- a-InGaZnO4 cooled at a rate of 3 × 10¹² K/s, Zn atom (bonded to 5 O; 2.36 Å from the defect) at an O vacancy holding one H (charge +1; as H on metal; the missing O was bonded to 1 In, 1 Ga and 1 Zn; nearest metals In at 1.7 Å, Ga at 2.1 Å, Zn at 2.2 Å, Zn at 2.8 Å and Ga at 3.0 Å): r²SCAN (remark: not checked against measurements; a learned potential made the glass; without the cell's charged background, about 0.2 eV higher per unit of positive charge; with the core hole its sign may differ) initial-state Zn 1s core-level binding energy shift relative to the Zn average in the defect-free film 0.22 eV, initial-state zinc 1s core-electron binding energy minus that of the same atom without the defect 0.04 eV